Q: What does r²SCAN give for an O atom (bonded to 2 Ga and 1 Zn at 1.85 to 1.93 Å) in amorphous InGaZnO4 with a low mass density of 5.53 g cm⁻³ (defect-free quenched configuration #2) (remark: such values missed their lab check; a learned potential made the glass)?
A: The quadrupole coupling C_Q of ¹⁷O is 5.05 MHz and the field-gradient asymmetry η is 0.33.